First-principles data

GeNb5WSeS6 (Pm) by DFT-r2SCAN → energy of formation -1.0 eV per atom